{"compound": "c-CH2CH2CHCHCH/Ru(0001)", "method": "rev-vdW-DF2", "shortest C–Ru bond length between adsorbate and surface [Å]": 2.15, "shortest H–Ru bond length between adsorbate and surface [Å]": 2.00, "longest C–C bond in the adsorbed species [Å]": 1.54, "r(C–H) within the adsorbate [Å]": 1.14}
{"compound": "aqueous reaction HF + H16GeSi9 (SMILES [SiH2]1[SiH]2[SiH2][SiH]3[SiH2][SiH]1[SiH2][GeH]([SiH2]2)[SiH2]3) → H17FGeSi9 (SMILES [F][GeH]1[SiH2][SiH]2[SiH2][SiH]([SiH3])[SiH2][SiH]([SiH2]2)[SiH2]1)", "system": "1 M undissociated species in pure water, implicit solvent only", "method": "ωB97M-V/SMD//B3LYP-D4", "remark": "checked against only a few measurements; the continuum hydrates HF too weakly", "G(products) − G(reactants) at 25 °C [kJ/mol]": 8.1, "Δ_rE (electronic) [kJ/mol]": -16.0}
{"compound": "amorphous In-Ga-Zn oxide (In:Ga:Zn = 1:1:2)", "system": "O atom (neighbours Zn at 1.99 Å (which has 4 O), Zn at 2.06 Å (4 O), In at 2.10 Å (5 O), In at 2.12 Å (4 O); 2.98 Å from the defect) at an O vacancy holding one H (charge 0; as H on metal; the missing O was bonded to 1 In and 3 Zn; nearest metals Zn at 1.7 Å, In at 1.9 Å, Zn at 2.1 Å, Zn at 2.6 Å and Zn at 3.5 Å)", "method": "r²SCAN", "remark": "a learned potential made the glass; it may ionize in a larger cell; this form is never the stable one in HSE06", "local s spin magnetization inside the PAW sphere [electrons]": 0.006, "p spin population ρ_p inside the atom's PAW sphere [electrons]": 0.040}
{"compound": "gas-phase reaction SnEtCl3 → SnHCl3 + C2H4", "method": "PBE0-D3(BJ)", "remark": "not checked against measurements", "reaction enthalpy at 298 K [kJ/mol]": 147.1, "reaction entropy ΔS_r (298 K, 1 bar) [J/(mol K)]": 142}
{"compound": "Ca/Hf co-substituted wurtzite AlN with cation-site fractions of 16.7% Ca and 16.7% Hf", "system": "(0001) film, -2% biaxial strain, one Al32Ca8Hf8N48 SQS", "method": "LDA", "remark": "the same calculation in r2SCAN+rVV10 missed its lab check", "ε_xx^∞ (x ⊥ c)": 5.38, "high-frequency relative permittivity ε_∞ along c": 5.57}
{"compound": "gaseous Ru(CO)4", "system": "10 Pa partial pressure, N2 buffer gas at 100 Pa", "method": "r2SCAN-D4//PBE0-D3(BJ)", "remark": "not checked against measurements", "log10 of the equilibrium monomer fraction at 100 °C, per formula unit": -8.0, "log10 of the equilibrium monomer fraction at 200 °C, per formula unit": -4.3, "log10 of the equilibrium monomer fraction at 300 °C, per formula unit": -1.8, "log10 of the equilibrium monomer fraction at 400 °C, per formula unit": -0.1}
{"compound": "Si(100)-(2×1):H with H–Si–Si–H dimers", "system": "O atom (in CH3O; bonded to C, and to Si of the surface) of reacted HCHO (turned into CH3O (with H from the slab, on Si)), adsorption density 0.85 nm⁻²", "method": "PBEsol ΔSCF on r2SCAN+rVV10 geometries", "remark": "not checked against measurements; other products may be lower", "O 1s XPS chemical shift referenced to the O atom bonded to C in the free HCHO molecule [eV]": -3.16}
{"compound": "monoclinic InGaZnO4 (indium gallium zinc oxide)", "space_group": "P2/m, #10", "system": "antisite Ga on the Zn sublattice next to an In-site vacancy (GaZn–VIn), ordered cation arrangement, most stable geometry at each charge q", "method": "HSE06", "remark": "the supercell may bias an open shell's anisotropy; not checked against measurements", "lowest eigenvalue of the elastic dipole tensor in charge state -1, with the Fermi level at the VBM (positive for lattice expansion) [eV]": -4.0, "middle eigenvalue of the elastic dipole tensor, charge state -1, E_F at the valence band maximum (positive for lattice expansion) [eV]": -0.1, "maximum principal elastic dipole, charge -1, E_F − E_VBM = 0 (positive for expansion) [eV]": 1.8}
{"compound": "a-In–Ga–Zn–O with cation ratio In:Ga:Zn = 1:2:1", "system": "O atom (bonded to 1 In, 1 Ga and 1 Zn; 2.84 Å from the defect) at an O vacancy (charge +2; the missing O was bonded to 3 Ga; nearest metals Ga at 2.5 Å, Ga at 2.6 Å, Ga at 2.8 Å, Zn at 3.5 Å and Ga at 3.6 Å)", "method": "LAK on r2SCAN geometries", "remark": "such values missed their lab check; a learned potential made the glass; includes a lasting rearrangement of the glass", "¹⁷O NMR quadrupolar coupling parameter C_Q [MHz]": -4.35}
{"compound": "cubic Al2La", "space_group": "Fd-3m, #227", "method": "RPBE + defect scattering theory", "remark": "not checked against measurements; this defect holds the excess only below a site fraction of about 3e-08 at 400 °C", "Δρ_0 per at.% excess La, Al-vacancy-compensated, dilute limit [μΩ-cm]": 76.8}
{"compound": "a-In–Ga–Zn–O with cation ratio In:Ga:Zn = 3:1:1", "system": "14 O atoms (those within 4 Å of the defect) at an O vacancy (charge 0; the missing O was bonded to 2 In and 1 Zn; nearest metals In at 1.7 Å, Zn at 1.8 Å, In at 1.9 Å, In at 3.3 Å and Zn at 3.3 Å)", "method": "r²SCAN", "remark": "not checked against measurements; a learned potential made the glass; it may ionize in a larger cell; includes a lasting rearrangement of the glass", "initial-state ⟨E_B(defect) − E_B(no defect)⟩ for the O 1s level of the same atoms [eV]": -0.05}
{"compound": "the gas-phase dissociative ionization e⁻ + ZnMe(SiCl3) → Zn(SiCl3)⁺ + CH3 + 2 e⁻", "method": "r2SCAN-D4//ωB97X-D3(BJ)", "remark": "not checked against measurements", "thermochemical threshold E_th(0 K) [eV]": 10.19}
{"compound": "cubic Rh (elemental rhodium)", "space_group": "Fm-3m, #225", "system": "freestanding 1.1 nm (111) film, thickness: 5 atomic layers, adsorbate: H (ordered, top side only), coverage: 8 atoms/nm²", "method": "RPBE on rescaled r2SCAN geometries", "remark": "not checked against measurements", "surface binding energy per adsorbed H atom with respect to ½ H2 (negative if favourable, not ZPE-corrected) [eV]": -0.39}
{"compound": "a-Al2O3 (7.2 OH/nm²)", "system": "reaction MoO2Br2 → MoO2Br* + Br* at a full inhibitor layer of acetylacetone (enol) (bound by Hacac + OH* → C5H7O2* + H2O; 3.6 per nm²), less one molecule per cell,, 10 Pa gas pressure, 1.11 nm² cell", "method": "transition-state theory on HSE06-D3(BJ)//r2SCAN+rVV10", "remark": "not checked against measurements; a product has no bond to the surface, and might desorb; from a constrained structure, not a true saddle; one patch of a glass that a learned potential made; the product can fall back, so it assumes a further step that takes 1 s; the slab has a lower form; with estimated vibrations", "base-10 logarithm of the per-site net rate in s⁻¹ at 250 °C, assuming no competing reactions": -1.1, "base-10 logarithm of the per-site net rate in s⁻¹ at 400 °C, assuming no competing reactions": -3.9, "base-10 logarithm of the per-site net rate in s⁻¹ at 550 °C, assuming no competing reactions": -5.7}
{"compound": "elementary step Al(CH3)3F* + * → Al(CH3)2F* + CH3* on Mo(321)", "method": "rev-vdW-DF2", "remark": "the barrier may be far too high, as the path may not begin at the reactant's lowest pose; the path may not begin at the reactant's pose", "TS Al···C distance (bond cleavage) [Å]": 2.35, "rigid-slab imaginary frequency at the first-order saddle point, given as a positive number [cm^-1]": 101, "net Bader charge of the adsorbate at the transition state [e]": -0.72, "zero-point energy correction to the forward activation energy [eV]": -0.04}
{"compound": "non-crystalline SiO2 bearing 4.1 fluorine atoms per nm²", "system": "etch step (*O)2SiF2 + HF(g) + H2O(g) → (*O)SiF3 + *OH + H2O(g) (HF breaking the Si-O back bond, with H2O as the proton's relay), Si site with initial bond lengths Si-F 1.56, 1.58 Å and Si-O 1.60, 1.61 Å, breaking the 1.61 Å bond, 1.45 nm² cell", "method": "RPBE//r2SCAN+rVV10", "remark": "not checked against measurements; one patch of a glass that a learned potential made; one site of one small amorphous model; the surface is metastable, as it has a lower form", "E(slab with both reactants co-adsorbed) − E(slab) − ΣE(isolated molecules) [eV]": -0.02, "ΔE_rxn with reactants and products at infinite separation [eV]": -0.10, "reaction energy ΔE_r (free reactants to adsorbed products, desorption excluded) [eV]": -0.29, "desorption energy E_des of the volatile product [eV]": 0.19}
{"compound": "a-TaN", "system": "from a melt-quench simulation", "method": "PBEsol", "remark": "a learned potential made the glass", "dens. [g/cm3]": 13.1, "volume change from the P-6m2 crystal with as many atoms (uncertain by 0.5 points or more) [%]": 16.6}
{"compound": "Si-Si oxidation in the Si(SiH3)F2-SiH3 silicon cluster model by HOCl(aq)", "system": "with 3 extra water molecules treated explicitly, 1 mol L⁻¹ etchant, oxidation via a multistep mechanism", "method": "DLPNO-CCSD(T)/CBS//B3LYP-D4 plus ωB97M-V/SMD solvation", "remark": "this method missed its lab check; in ωB97M-V/SMD it lies below a neighboring minimum, so is no barrier from that side", "relative Gibbs energy of TS1 (Si-O bond forming and H transfer, 25 °C, separated reactants taken as zero) [kJ/mol]": 38.7}
{"compound": "a-In–Ga–Zn–O with cation ratio In:Ga:Zn = 2:1:3", "system": "O atom (bonded to 1 In and 2 Ga; 3.24 Å from the defect) at interstitial H (charge -1; as H on metal; nearest metals In at 1.7 Å, Ga at 2.6 Å, Zn at 2.7 Å, Ga at 2.8 Å and Zn at 3.1 Å)", "method": "LAK on r2SCAN geometries", "remark": "such values missed their lab check; a learned potential made the glass; usually not the lowest form at this charge; includes a lasting rearrangement of the glass", "¹⁷O NMR quadrupolar coupling parameter C_Q [MHz]": 4.40}
{"compound": "ISF in Ga0.5In0.5Sb (zinc blende, random alloy, (111) fault plane)", "system": "solute atoms not allowed to segregate", "method": "r²SCAN", "dilatation normal to the fault [Å]": 0.031}
{"compound": "orthorhombic RhSi (rhodium monosilicide)", "space_group": "Pnma, #62", "system": "antisite Rh on the Si sublattice (RhSi)", "method": "RPBE + dilute-defect thermodynamics", "remark": "not checked against measurements", "apparent activation energy of defect formation at 300 °C in the perfectly stoichiometric compound [eV]": 3.01, "effective formation energy at 300 °C with 0.2 at.% excess Rh [eV]": 0.00, "effective formation energy at 300 °C with 0.2 at.% excess Si [eV]": 5.69}
{"compound": "the gas-phase reaction Al(CH3CH(CH2)CH3)I2 → Al(CH3)I2 + CH3CHCH2", "method": "PBE0-D3(BJ)", "remark": "not checked against measurements", "reaction enthalpy at 298 K [kJ/mol]": 92.7, "reaction entropy ΔS at T = 298 K and p = 1 bar [J/(mol K)]": 184}
{"compound": "gaseous IrCp(CO)(NCMe)⁺", "system": "doublet, cation of: (acetonitrile)(carbonyl)(cyclopentadienyl)iridium", "method": "ωB97X-D3(BJ)", "Hirshfeld fragment spin population ρ_spin of the carbonyl ligand": 0.10, "Hirshfeld spin population on the acetonitrile ligand": 0.07}
{"compound": "reaction CH2CHC* → CH2* + CHC* on Co/Si-terminated CoSi(100) precovered with 9.4 SiCl per nm²", "system": "1.17 nm² surface supercell", "method": "RPBE//rev-vdW-DF2", "remark": "not checked against measurements; the layer rearranges into a higher form than its reference, and a lower one may exist", "reaction energy at infinite separation of the adsorbed species [eV]": -0.12}